{"compound": "BeO", "space_group": "P63mc", "system": "(0001) surface plane, wurtzite structure, 21.9 Å slab, relaxed in the 1×1 cell, cut between atomic planes 1.65 Å apart, with Be outermost on one side and O on the other", "method": "r2SCAN", "remark": "may depend on the slab's thickness; on a k-mesh that may miss the band edges", "calculated band gap of the slab (with its surface states) [eV]": 0.00}
{"compound": "amorphous oxide with a metal composition of In:Ga:Zn = 2:1:2", "system": "O atom (bonded to 3 In and 1 Ga; to 2 In and 1 Ga without the defect; 3.33 Å from the defect) at an O vacancy (charge 0; the missing O was bonded to 3 In and 1 Zn; nearest metals In at 1.7 Å, Zn at 1.8 Å, In at 2.1 Å, In at 2.6 Å and Zn at 3.5 Å)", "method": "r2SCAN", "remark": "not checked against measurements; a learned potential made the glass; with the core hole its sign may differ", "initial-state O 1s binding-energy shift (relative to its element's mean in the defect-free film) [eV]": 0.45, "initial-state O 1s binding-energy shift (relative to the same atom without the defect) [eV]": 0.17}
{"compound": "MgO", "system": "N on the O site next to an O-site vacancy, charge +2, spin 1/2, about C2 symmetry, nucleus: N with 6 Mg at 2.07 to 2.22 Å, part of the defect and with the most spin", "method": "DD-PBE0 on HSE06 geometries", "isotropic ¹⁴N hyperfine coupling a [MHz]": 13.1, "axial ¹⁴N hyperfine coupling b (A∥ = a + 2b) [MHz]": 36.4, "quadrupole coupling eQVzz/h of ¹⁴N [MHz]": 6.58, "net spin on the atom (in its Voronoi cell) [electrons]": 0.815}
{"compound": "HfO2(001) (monoclinic, clean surface)", "system": "B atom (in BH2; bonded to 2 H, and to O of the surface) of reacted B2H6 (split into BH2 (on Hf and O) and BH4 (on Hf)), coverage 0.95 per nm²", "method": "r2SCAN ΔSCF on r2SCAN+rVV10 geometries", "remark": "its lab check passed, but had no case like this; the surface is metastable, as it has a lower form; other products may be lower", "core-level B 1s binding energy (from the vacuum level of the adsorbate-free surface, calibrated to one measured line) [eV]": 196.77}